- near-interface Si dangling bond backed by three Si, HfSiO<sub>4</sub> on Si(001), 0.6 Å into the Si from interface 1, the upper (001) face of Si against HfSiO4, total charge 0, reaction: Si• + H2O → Si-OH + H: RPBE (remark: one path at one site in one model; the released atom ends up bonded, not free; an end point may not be fully relaxed; the path dips below its start; the reactants have a lower arrangement; not checked against measurements) energy of the initial state relative to the neutral dangling bond alone and H2O in the gas 0.56 eV
- interfacial Si dangling bond (O₂Si back-bonds) at the Si(110)/SiO<sub>2</sub> interface, 1.4 Å into the amorphous SiO2 from interface 1, total charge 0, reaction: Si• + H2O → Si-OH + H: r2SCAN+rVV10 (remark: one path at one site in one model; the released atom ends up bonded, not free; an end point may not be fully relaxed; the path dips below its start; not checked against measurements) energy of the initial state relative to the neutral dangling bond alone and H2O in the gas -0.50 eV
- near-interface Ge dangling bond backed by three Ge, GeO<sub>2</sub> on Ge(001), 1.5 Å into the Ge from interface 2, total charge 0, reaction: Ge• + H2O → Ge-OH + H: LC-ωPBE (remark: one path at one site in one model; the released atom ends up bonded, not free; an end point may not be fully relaxed; not checked against measurements) energy of the initial state relative to the neutral dangling bond alone and H2O in the gas 0.21 eV
- silicon dangling bond back-bonded to one oxygen and two germanium atoms near the interface of HfO<sub>2</sub>/SiO<sub>2</sub> on Si<sub>0.75</sub>Ge<sub>0.25</sub>(001) biaxially strained to match silicon, 0.4 Å into the Si0.75Ge0.25 from interface 4, the lower (001) face of Si0.75Ge0.25 against SiO2, total charge 0, reaction: Si• + H2O → Si-OH + H: r²SCAN (remark: one path at one site in one model; the released atom ends up bonded, not free; not checked against measurements) energy of the initial state relative to the neutral dangling bond alone and H2O in the gas -1.37 eV, energy of the transition state relative to the neutral dangling bond alone and H2O in the gas 0.40 eV